Simulation summary

VAu4 (space group C2/m, monoclinic)
functional: r2SCAN
minimum distance from V to its nearest neighbors: 2.845 Å
longest center-to-vertex distance in the V coordination polyhedron: 2.935 Å